A 2D slab of Sn2SeS3 [P-3m1] (N = 2 layers) was studied in PBE+D3(BJ), where its ionization potential equals 6.42 eV.